DFT results

r2SCAN predicts that tetragonal NaMgAs in P4/nmm has a formation energy from the elements of -0.79 eV/atom.
PBEsol gives CrB-type ThPt a formation energy from the elements of -1.15 eV/atom.